Simulation summary

[LDA] intermetallic Ta₄IrCo (P4/mcc), (101) surface plane, slab thickness = 5.9 Å (remark: doubtful: it includes the strain energy of another functional's geometry): surface energy γ = 3.32 J/m2
[r²SCAN] tin bismuth selenide (Sn₅BiSe₆) (C2/m), (010) surface plane, slab thickness = 6.2 Å: surface energy γ = 0.41 J/m2
[GGA-PBEsol] intermetallic BaIn₂Ir₄Sn₄ (I4̄2m), (100) surface plane, slab thickness = 10.6 Å: surface energy γ = 1.74 J/m2
[PET-MAD-S 1.6 (machine-learned potential)] Sc₆SeTe₂ (C2/m), (010) surface plane, slab thickness = 3.8 Å: surface energy γ = 1.15 J/m2